Simulation summary

With r2SCAN meta-GGA, we obtain for the 13 O atoms (those within 4 Å of the defect) at an O vacancy holding one H (charge -1; as H on metal; the missing O was bonded to 2 In and 2 Zn; nearest metals Zn at 1.7 Å, Zn at 2.0 Å, In at 2.3 Å, In at 2.4 Å and Ga at 3.5 Å) in amorphous InGaZnO_x (In/Ga/Zn molar ratio 5/1/3) (remark: not checked against measurements; a learned potential made the glass; it may ionize in a larger cell; metals trap two of the electrons, and in HSE06 such forms are almost never as stable as charge +1; without the cell's charged background, about 0.2 eV higher per unit of positive charge) an average initial-state O 1s core-level binding energy shift relative to the same atoms in the defect-free structure of 0.03 eV.